{"compound": "V4AuSiC2", "space_group": "P-6m2", "system": "neutral C-on-Si antisite, 32-atom simulation cell, with respect to the elemental phases", "method": "HSE06", "remark": "doubtful: it includes the strain energy of another functional's geometry", "formation enthalpy [eV]": 2.98}
{"compound": "Mg2Ag3In", "space_group": "Cmmm", "system": "neutral missing Ag atom (next to 6 Ag, 3 In and 5 Mg), 36-atom simulation cell, with respect to the elemental phases", "method": "r2SCAN", "formation enthalpy [eV]": 0.39}
{"compound": "Sr2PdAg", "space_group": "P21/m", "system": "neutral missing Pd atom, 32-atom simulation cell, with respect to the elemental phases", "method": "r2SCAN", "formation enthalpy [eV]": 1.37}
{"compound": "Sn2Pt3SSe9", "space_group": "P3m1", "system": "neutral missing Se atom (site 7 of 9), 45-atom simulation cell, with respect to the elemental phases", "method": "HSE06+D3(BJ)", "remark": "doubtful: it includes the strain energy of another functional's geometry", "formation enthalpy [eV]": 1.72}